gas-phase reaction SnF3Cl → SnF2Cl + F | ωB97M(2)//PBE0-D3(BJ) | bond dissociation enthalpy (BDE) at 298 K 451.4 kJ mol⁻¹
a vacancy of O at the 180° domain wall on (010) in polar orthorhombic (Pca21) Hf0.5Zr0.5O2, with the tetragonal pattern kept and the polar layers in register, cations ordered in planes that alternate along c, charge +2, defect at (0.25, 0.25, 0.25) of the non-polar parent's cell, 4-fold O site, one defect per 53 Å² of wall | PBEsol on r2SCAN+rVV10 geometries (remark: not checked against measurements; uncorrected for its images' field, which can attract the wall) | magnitude of the energy change of the defect from one domain to the other 0.065 eV
Sc3Rh5B2 (space group P4/mbm), r2SCAN structure | HSE06 + Boltzmann transport with a constant relaxation time (remark: the same calculation in r2SCAN missed its lab check on Hall coefficients for a constant mean free path; so anisotropic that a polycrystal's value can lie far from the mean) | weak-field ordinary Hall coefficient at 295 K with the magnetic field along the a axis 5.60 ×10⁻¹⁰ m³/C | low-field ordinary RH (295 K, H ∥ c) 11.7 ×10⁻¹⁰ m³/C | direction-averaged initial slope dρ_H/dB of the ordinary Hall resistivity at 295 K (negative if electron-like) 7.64 ×10⁻¹⁰ m³/C
pristine molybdenum (110) substrate, C atom (in C4H10Al; bonded to 2 H, C and Al) of reacted AlEt3 (split into C4H10Al (on Mo) and C2H5 (on Mo)), coverage = 0.89/nm2 | RPBE ΔSCF on r2SCAN+rVV10 geometries (remark: its lab check passed, but had no case like this; other products may be lower) | C 1s binding energy (referenced to the Fermi level, calibrated to one measured line) 283.64 eV